DFT results

## trigonal Cu2ScLaSi2 in P-3m1, (10-10)-oriented surface, top layer half a layer of LaSc, then CuSi
DFT (r2SCAN) results
azimuthally averaged tensile surface stress: 0.5 N/m

## rhombohedral MnNiF6 in R-3, (01-12)-oriented surface, top layer F, then 2 F
r2SCAN+U results
surface energy: 0.47 J/m^2

## rhombohedral ScBiTe3 in R3m, antisite Bi on the Sc sublattice, defect formation energy minimized over growth conditions
r2SCAN+rVV10 with HSE06 band edges results
remark: further charges may be stable
energy of formation for net charge 0 with the electron chemical potential at the VBM: -0.05 eV

## ZrS0.519Te1.481 in P-3m1, random substitutional alloy
r2SCAN+rVV10 results
mean atomic volume: 29.5 Å³/atom

## tetragonal AlZn2LaGe in P4/nmm, (100)-oriented surface, top layer AlZn2LaGe, then AlZn2LaGe
DFT (r2SCAN) results
outward shift δz of outer La atoms with respect to mid-slab: -0.10 Å
outward shift δz of outer Zn atoms with respect to mid-slab: 0.09 Å
outward shift δz of outer Al atoms with respect to mid-slab: 0.01 Å
outward shift δz of outer Ge atoms with respect to mid-slab: 0.03 Å

## HgCd3S4 in P-43m, In on Cd's site, in the growth that favours it most
r2SCAN+rVV10 with HSE06 band edges results
energy of formation for net charge +1 with the electron chemical potential at the VBM: -1.15 eV
energy of formation for net charge 0 with the electron chemical potential at the VBM: 0.50 eV

## triclinic CaSi2O5 in P-1, Ca interstitial
r2SCAN with HSE06 band edges results
remark: further charges may be stable
spectral width of the emission at room temperature (h⁺ capture, initial q = +1): 0.94 eV

## K2AuP in Cmcm, Ba on K's site, in the growth that favours it most
r2SCAN+rVV10 with HSE06 band edges results
E_form (EF at midgap): 0.21 eV